{"compound": "ordered Zr0.75Ti0.25PdSn", "space_group": "#215", "method": "MACE-MPA-0 (machine-learned potential)", "isotropic shear modulus μ (Hill approximation) [GPa]": 44.59, "VRH-averaged elastic modulus E [GPa]": 118.1, "highest Γ-point phonon frequency of the simulation cell [1/cm]": 201.0, "energy of mixing ΔE_mix (reference states: TiPdSn and ZrPdSn, both in space group F-43m) [meV atom⁻¹]": 3.586, "ν (Hill average)": 0.324, "longitudinal acoustic velocity (polycrystalline average) [km/s]": 4.640}
{"compound": "(100)-oriented ordered Cd0.2Zn0.8Se surface", "space_group": "#119", "system": "8.2 Å slab", "method": "PBE", "⟨d_NN⟩ [Å]": 2.457, "slab thickness between the outermost nuclei [Å]": 6.733, "shortest interatomic contact [Å]": 2.427}
{"compound": "(10-10)-oriented ordered Mg0.5Zn0.5Se surface", "space_group": "#166", "system": "5.5 Å slab", "method": "r2SCAN", "E_vac − E_CBM [eV]": 3.92}
{"compound": "(11-20)-oriented wurtzite MgTe surface", "space_group": "#186", "system": "11.4 Å slab", "method": "PBE+D3(BJ)", "ionization energy [eV]": 5.86}
{"compound": "Ge3Si", "space_group": "P-1", "method": "AM05", "calculated largest energy gap near the Fermi level [eV]": 0.299, "calculated HOMO-LUMO energy gap ΔE_HL [eV]": 0.299}
{"compound": "(11-20)-oriented InBNP surface", "space_group": "#156", "system": "8.4 Å slab", "method": "PBE", "calculated band-gap energy [eV]": 0.48}
{"compound": "Fe5ZnO8", "space_group": "#216", "method": "RPBE", "remark": "not the ground state; doubtful: it includes the strain energy of another functional's geometry", "formation energy from the elements [eV/atom]": -0.97}
{"compound": "ordered Sn0.5Ge0.5O2", "space_group": "#109", "method": "rigid-ion Morse (force field)", "volume per atom [A^3/atom]": 10.7}
{"compound": "InAl2P3", "space_group": "#156", "system": "2D sheet, number of layers: 2", "method": "PBEsol", "remark": "doubtful", "vacuum work function [eV]": 5.67}
{"compound": "(100)-oriented Sr2TiSnO6 surface", "space_group": "#127", "system": "8.5 Å slab", "method": "r2SCAN", "surface formation energy [J/m²]": 1.28}
{"compound": "HfS3", "space_group": "#11", "system": "2D sheet, number of layers: 2", "method": "PBEsol", "ionization energy [eV]": 5.86}
{"compound": "PbCdTe2", "space_group": "R-3m", "system": "(11-20) surface, 6.6 Å film", "method": "PBEsol", "⟨d_NN⟩ [Å]": 2.906, "slab thickness between the outermost nuclei [Å]": 4.564, "shortest interatomic contact [Å]": 2.786}
{"compound": "In6P3SbAs2", "space_group": "#157", "method": "HSE06+D3(BJ)-ATM", "calculated band-gap energy [eV]": 0.62}
{"compound": "(001)-oriented MgPb surface", "space_group": "#12", "system": "16.1 Å slab", "method": "EAM (force field)", "surface formation energy [J/m²]": 0.54}
{"compound": "(010)-oriented In5Sn surface", "space_group": "#12", "system": "5.1 Å slab", "method": "PBEsol", "surface formation energy [J/m²]": 0.50}
{"compound": "(001)-oriented Hf2ZrC3 surface", "space_group": "#71", "system": "4.9 Å slab", "method": "PBE", "D(E) averaged from about 0.2 eV below to about 0.2 eV above E_F [states/eV per atom]": 0.508}
{"compound": "ordered MgS0.5Se0.25Te0.25", "space_group": "#156", "system": "neutral magnesium vacancy (next to 3 S and 1 Te), 32-atom host supercell, chemical potentials taken from the elemental phases", "method": "SevenNet-l3i5 (machine-learned potential)", "formation enthalpy [eV]": 3.93}
{"compound": "Pb2ZrTiO6", "space_group": "Pm", "system": "neutral H interstitial, 30-atom cell, from the pure elements", "method": "LDA", "remark": "doubtful: it includes the strain energy of another functional's geometry", "formation enthalpy [eV]": 0.56}
{"compound": "(110)-oriented TiWAgCu2 surface", "space_group": "#107", "system": "3.8 Å slab", "method": "PET-OMat-S (machine-learned potential)", "surface formation energy [J/m²]": 1.59}
{"compound": "(100)-oriented beta-Ga2O3 surface", "space_group": "#12", "system": "6.1 Å slab", "method": "PBE", "surface formation energy [J/m²]": 0.43}
{"compound": "(010)-oriented Ta2NbN3 surface", "space_group": "#38", "system": "4.4 Å slab", "method": "r2SCAN", "calculated band-gap energy [eV]": 0.00}
{"compound": "La2O2Se", "space_group": "#164", "method": "MACE-MPA-0 (machine-learned potential)", "formation energy from the elements [eV/atom]": -3.24}
{"compound": "CuSi2N3", "space_group": "Cmc21", "system": "(110) surface, 4.7 Å film", "method": "PBEsol", "surface formation energy [J/m²]": 1.57}
{"compound": "(100)-oriented Hf2N2O surface", "space_group": "#12", "system": "4.4 Å slab", "method": "PBE0+D3(BJ)", "calculated lowest direct band-gap energy E_dir [eV]": 3.714}